Calculated properties

ordered Cd0.6Zn0.4Te0.2Se0.8 [Imm2, No. 44]; HSE06 with spin-orbit coupling where it matters, over all directions; electron effective mass 0.12 m_0
ZnBe7O8 [P-4m2], temperature: 300; Boltzmann equation in r²SCAN; mean phonon thermal conductivity at 300 K calculated with the r2SCAN functional 81.8 W m-1 K-1; worst-direction phonon thermal conductivity k_ph at 300 K (Boltzmann transport, r2SCAN) 18.89 W m-1 K-1; r2SCAN Boltzmann-transport lattice thermal conductivity anisotropy (highest/lowest direction) at 300 K 6.00; r2SCAN BTE mode-averaged phonon linewidth normalized by frequency at 300 K 0.36 %; Wigner coherence term as a fraction of the total lattice thermal conductivity at 300 K (r2SCAN, Boltzmann transport) 0.49 %
GaAlGe2Si4Te2 [R-3m]; HSE; minimum vertical separation between the two lowest conduction bands near the CBM (HSE06, up to 5 eV) 0.07 eV
Ti2GeO6 [P4_2/mnm, No. 136]; r²SCAN+U; mass density 4.84 g/cc; E_compound − E_competing phases 27 meV/atom
VBO4 [I-4, No. 82], carriers: holes; PBEsol, with the gap widened to HSE06's; high-frequency dielectric constant with the band gap corrected to the HSE06 value 3.2; total (electronic + ionic) dielectric constant with the gap shifted to that of HSE06 6.9
HfTi2Nb4Mo [R3m]; r²SCAN; E_compound − E_competing phases 60 meV/atom; cohesive energy per atom 5.86 eV atom⁻¹; density of states at the Fermi level 1.43 per eV per atom
Ni3GaTe2 [P6_3/mmc, No. 194]; r²SCAN+rVV10; magnetization M 0.00 μB/atom
TiV6O8F6 [C2/m, No. 12]; r²SCAN (remark: the magnetic order is undecided); max. atomic moment 1.52 Bohr magnetons; saturation magnetic polarisation J_s 0.54 T; absolute value of the spin polarization at E_F 100 %; magnetic energy difference ΔE = E_other − E_FM (lowest-energy other order) 0.0 meV per magnetic atom
Cs2KGaOS2 [P2_1/c, No. 14], (110) facet; r²SCAN; surface energy γ 0.25 J m⁻²
Na2GeS3 [Aea2, No. 41]; r²SCAN; ΔE_f -1.00 eV atom⁻¹
Hg3S2O7 [C2, No. 5]; r²SCAN+D4; magnetization M 0.00 μB/atom
V2Au3N [P-3m1, No. 164]; GGA-PBEsol; intrinsic resistivity at 300 K 11.1 uOhm cm
CsRb5BaSi8O20 [P1, No. 1]; r²SCAN; shear modulus μ 17 GPa; Young's modulus E 45 GPa
pyrochlore Tl2Ru2O7, double counting: following, bands: r2scan, kelvin: 600; r²SCAN+DMFT at 600 K, paramagnetic, with an assumed rate for phonons; DMFT resistivity at 600 K 253 uOhm cm; S (DMFT, 600 K) 12 uV/K
SrCdO2 [R-3m], temperature: 600, bands: hse06, doping: 21; Boltzmann transport at a constant relaxation time (r²SCAN's bands fitted to HSE06's, with spin-orbit coupling); maximum n-type power factor at 600 K (τ = 10 fs) 6.2 μW/(cm K²); best-axis power factor S²σ at optimal electron doping at 600 K for a relaxation time of 10 fs 6.4 μW/(cm K²); thermoelectric power factor (PF) anisotropy ratio, best/worst axis, with electron doping optimized for the best axis (T = 600 K) 1.1; thermopower at 600 K for hole doping of 10²¹ cm⁻³ within the constant scattering time approximation 294 uV/K; conductivity mass for p-type doping of 10²¹ cm⁻³ at 600 K 1.48 m_0; Fermi surface complexity factor at a hole concentration of 10²¹ cm⁻³ and 600 K 18.9
Sn4AsSe3 [Pm-3m, No. 221]; r²SCAN+rVV10; ΔE_f -0.33 eV atom⁻¹